gas-phase dissociation ZrCl4(NCMe) → ZrCl3(NCMe) + Cl, NCMe: acetonitrile by ωB97M-V//ωB97X-D3(BJ) (remark: not checked against measurements) → bond dissociation energy at 0 K 4.63 eV
gas-phase dissociation AlMe(SiH3) → AlMe + SiH3 by B2GP-PLYP-D3(BJ)//ωB97X-D3(BJ) (remark: not checked against measurements) → bond dissociation energy at 0 K 1.46 eV
gas-phase dissociation GaEtCl2 → GaEtCl + Cl by PBE0-D3(BJ)//ωB97X-D3(BJ) (remark: not checked against measurements) → bond dissociation energy at 0 K 4.30 eV
reaction BOF(g) → BO(g) + F(g) by PBE0-D3(BJ)//ωB97X-D3(BJ) (remark: not checked against measurements) → bond dissociation energy at 0 K 6.80 eV
the gas-phase dissociation SiHBr2 → SiHBr + Br by r2SCAN-D4//ωB97X-D3(BJ) (remark: not checked against measurements) → bond dissociation energy at 0 K 3.00 eV
In(OH)(g) dissociating to In(g) and OH(g) by PBE0-D3(BJ)//ωB97X-D3(BJ) (remark: not checked against measurements) → bond dissociation energy at 0 K 3.88 eV
gas-phase CrI homolysis to Cr and I by r2SCAN-D4//ωB97X-D3(BJ) (remark: not checked against measurements; includes a large, rough spin-orbit shift) → bond dissociation energy at 0 K 2.60 eV
the gas-phase dissociation IrF3Cl → IrF2Cl + F by B2GP-PLYP-D3(BJ)//ωB97X-D3(BJ) (remark: not checked against measurements) → bond dissociation energy at 0 K 3.42 eV
B(OH2)(g) dissociating to B(g) and H2O(g) by CCSD(T)//ωB97X-D3(BJ) (remark: not checked against measurements; the neutral has a lower form) → bond dissociation energy at 0 K 0.13 eV
reaction TaH2Cl3(g) → TaH2Cl2(g) + Cl(g) by B2GP-PLYP-D3(BJ)//ωB97X-D3(BJ) (remark: not checked against measurements) → bond dissociation energy at 0 K 4.23 eV
reaction MgI(OH)(g) → Mg(OH)(g) + I(g) by B2GP-PLYP-D3(BJ)//ωB97X-D3(BJ) (remark: not checked against measurements) → bond dissociation energy at 0 K 3.42 eV
the gas-phase dissociation SbH2(NH2) → SbH2 + NH2 by CCSD(T)//ωB97X-D3(BJ) (remark: not checked against measurements) → bond dissociation energy at 0 K 2.55 eV